First-principles data

r2SCAN predicts that the amorphous SiO₂/largely crystalline HfO₂ stack with an Al–Dy oxide layer (50% Al, 50% Dy) at a total cation areal density of 3.6×10¹⁴ cm⁻² (remark: a learned potential made the glass; this method failed its lab check) has a threshold-voltage change (ΔVTH) of -0.112 V, a thickness added by the inserted layer of 1.168 angstrom and a (E − E_crystalline oxide) per cation of 0.138 eV. r2SCAN+rVV10 with dielectric-dependent hybrid r2SCAN band edges predicts that F-43m CuBr(110) on F-43m GaP(110) (remark: not checked against measurements) has a valence band offset (CuBr relative to GaP) of -0.37 eV and a conduction band offset (CuBr relative to GaP) of 0.00 eV. r2SCAN with HSE06 band edges predicts that β-Ga₂O₃ (100) with a RhPb overlayer (remark: this method failed its lab check) has a Schottky barrier height for electrons of 0.37 eV and a Schottky barrier height for holes of 3.82 eV. r2SCAN gives a-ZrO₂ with a CrPt metal gate (remark: a learned potential made the glass) a metal work function after separation from the dielectric of 4.374 eV and an unrelaxed work of adhesion of 2.618 J m-2. r2SCAN with hybrid band edges gives a-Hf₀.₉Al₀.₁O₁.₉₅ in contact with 4H-SiC (remark: a learned potential made the glass) a valence band offset (barrier for holes) of 2.279 eV. r2SCAN+rVV10 predicts that cubic TbZn (110)/cubic Bi₄Ge₃O₁₂ (110) has a minimum distance across the interface d_min of 2.11 angstrom and an interfacial dipole energy of -0.42 eV. r2SCAN+rVV10 with HSE06 band edges predicts that an orthorhombic Ag₂BaSnSe₄ (010)/cubic Mg₂Sn (111) stack has a valence band offset (Ag₂BaSnSe₄ relative to Mg₂Sn) of -0.94 eV and a conduction band offset (Ag₂BaSnSe₄ relative to Mg₂Sn) of -0.10 eV. r2SCAN+rVV10 gives cubic AlAs (110)/tetragonal CdSnP₂ (110), lattice match 4 a reversible work per unit area to separate the interface into two free surfaces of 1.03 J m-2, a closest atomic contact across the interface of 2.34 angstrom and a dipole at the interface of -0.02 eV.